Simulation summary

Compound	Space group	System	Theory	Result
PdBiSe	P213	neutral Pd-on-Se antisite, 24-atom cell	r²SCAN+SOC	electronic DOS in a window of about ±0.4 eV centered on the Fermi energy 0.422 states/eV per atom
La2Rh3Zn	R-3m	neutral Zn-on-Rh antisite, 24-atom cell, from the pure elements	r²SCAN+SOC	formation enthalpy 0.78 eV
ordered Cd0.5Hg0.5S(11-20) surface	P3m1, no. 156	4.1 Å thick film	r²SCAN	ionisation energy 6.00 eV
Br1 H1 S1 Tl2	P2_1/m, no. 11	-	HSEsol	calculated Eg^dir 2.406 eV
GaAl4PAs4	Imm2	-	HSE06	a-axis length 3.990 Å; b lattice parameter 19.94 Å; cell parameter along the c axis 5.636 Å; density ρ 3.765 g/cm3; mean NN distance 2.424 Å; min. internuclear distance 2.375 Å
ScZrPtPd	-	(110) film, about 9 Å thick	HSE06	calculated band gap Eg 0.00 eV
In1 La1 Mg1 O6 Si1	I-4, no. 82	-	LDA	ΔEf -2.95 eV/atom
ordered Mg0.4Zn0.6S(1 0 0) surface	Imm2, no. 44	3.9 Å thick film	r²SCAN	surface energy 0.49 J/m²
Co1 Ni3(1 1 0) surface	P4/mmm, no. 123	3.5 Å thick film	PBEsol+SOC	electronic DOS in a window of about ±0.2 eV centered on the Fermi energy 1.595 states/eV per atom; largest single-site spin moment (m_max) 1.860 μB; max. abs. orbital moment on a single atom 0.104 μB
F6 Li1 Pd1 Rb1	P312, no. 149	-	HSE06	calculated width of the largest electronic gap close to EF 4.740 eV; calculated ε(lowest unoccupied) − ε(highest occupied) 4.740 eV
BaAg2HfSe4	I222	(001) surface, 12.7 Å film	PBEsol	surface energy 0.25 J/m²
Ba1 Ga4 Ir2 Pd1(11-20) surface	R-3m, no. 166	10.6 Å thick film	SevenNet-l3i5 (machine-learned potential)	surface energy 0.76 J/m²